DFT results

Task: estimate the DFT (PBEsol) result for a (10-10)-oriented surface of La-Rh-Ga compound LaRhGa (P-62m) (18.4 Å film).
Answer: surface energy per unit area 1.21 J m-2

Task: estimate the BLYP result for a (010)-oriented surface of titanium vanadium silicide (Ti₂VSi₃) (Amm2) (9.3 Å film) (remark: doubtful: it includes the strain energy of another functional's geometry).
Answer: surface energy per unit area 1.46 J m-2